LAK on r2SCAN geometries predicts that an O atom (bonded to 1 In, 1 Ga and 1 Zn; to 2 In, 1 Ga and 1 Zn without the defect; 2.91 Å from the defect) at interstitial H (charge -1; as H on metal; nearest metals Ga at 1.6 Å, Ga at 2.5 Å, In at 2.7 Å, Ga at 3.2 Å and Ga at 3.8 Å) in a-InGaZnO4 (low density, 5.24 g/cc) (remark: such values missed their lab check; a learned potential made the glass; usually not the lowest form at this charge) has a ¹⁷O C_Q of -2.97 MHz.